- F⁻-mediated splitting of Si(OH)3-OSiH3 (SiO2 model cluster) at its Si–O bond under aqueous conditions, no further explicit waters, etchant at 1 mol/L, associative path: B3LYP-D4/C-PCM (remark: this method missed its lab check; with so few waters the separated reactants lie too high, so the etchant seems too reactive) Gibbs free energy rise ΔG (25 °C, between the two barrier-defining points of ωB97M-V) 39.3 kJ/mol
- gas-phase reaction NH2CH2CH2NH2 → CH2CHNH2 + NH3: rev-vdW-DF2//PBE0-D3(BJ) (remark: not checked against measurements) reaction enthalpy Δ_rH at T = 298 K 22.5 kJ/mol
- 4H-carborundum [P6_3mc], Y atom occupying a C lattice site (Y_C), 4H, C k site, +3 charge state, off-center Y, resembling a vacancy–interstitial pair: PBEsol (remark: from a small supercell, whose images affect the defect strongly; sensitive to a small gap between the defect's levels) smallest eigenvalue of the on-site force-constant matrix of Y 9.8 eV/Å², middle eigenvalue of the on-site force-constant matrix of Y 16.2 eV/Å², Y self-force constant along the stiffest principal axis 34.9 eV/Å²
- interfacial B at coincident Cu(111)/Ru(0001), area per solute 0.72 nm², surface cell ratio 13:12, relative rotation 16.1°, residual Ru strain -2.7% / -2.7%: r2SCAN (remark: this method missed its lab check; an idealized interface, with no sites tried inside the Ru; the conductor would break within itself first) effect of solute on work of separation, per solute atom, Rice-Wang (positive = cohesion-enhancing, negative = embrittling), Cu-side fracture surface carrying the solute 1.36 eV, change in ideal work of separation per area, solute remaining on the Cu surface 0.30 J m-2
- glassy InGaZnO4, O atom (neighbours Zn at 1.89 Å (which has 4 O), In at 2.14 Å (6 O), Zn at 2.20 Å (5 O), In at 2.21 Å (6 O)), quenched sample no. 3, free of defects, convolved with a 1 eV broadening function, energies calibrated on the observed peak of ZnO: r2SCAN with a full core hole (remark: such values missed their lab check; a learned potential made the glass) O K-edge absorption threshold (taken at a cross-section of 0.25 Mb) 531.73 eV, O K-edge absorption centroid position in the 528–548 eV window 538.35 eV, energy of the 1st of 4 peaks in the oxygen K-edge X-ray absorption spectrum 533.9 eV, energy position of oxygen K-edge XANES peak 2 of 4 536.4 eV, hν at O K-edge XAS peak 3 of 4 538.2 eV, energy of the 4th of 4 peaks in the oxygen K-edge X-ray absorption spectrum 540.8 eV
- SiH2F2* → SiHF2* + H* on Mo(111): harmonic transition-state theory on RPBE//rev-vdW-DF2 (remark: it probably has a faster way to split) log₁₀ of the forward rate constant k_f (s⁻¹) at 200 °C 12.4, log₁₀ of the forward rate constant k_f (s⁻¹) at 300 °C 12.6, log₁₀ of the forward rate constant k_f (s⁻¹) at 400 °C 12.7, log₁₀(k_−1/s⁻¹), reverse step, per site with θ = 1 for each reacting adsorbate, T = 300 °C 3.8, log10 of the reactive sticking coefficient at 300 °C 0.0
- the gas-phase protolysis Mo(N(CH3)2)4 + HCl → Mo(N(CH3)2)3Cl + HN(CH3)2: ωB97M-V//ωB97X-D3(BJ) (remark: this method missed its lab check on activation energies) enthalpy of the singlet transition state relative to the separated reactants at 298 K -6.7 kJ/mol
- boron-doped SiGe (F-43m) with a dopant concentration of 3.7×10²⁰ atoms/cm³ (1.56% of the silicon replaced), ordered alloy phase, neutral dopant superlattice, r2SCAN cell parameters of the undoped host, -43m symmetry at the dopant: r2SCAN (remark: not checked against measurements) ⟨d_NN⟩ around B 2.151 Å, magnitude of the B off-centring from the lattice site 0.00 Å, average distance from the original host atom to its nearest neighbors before substitution 2.402 Å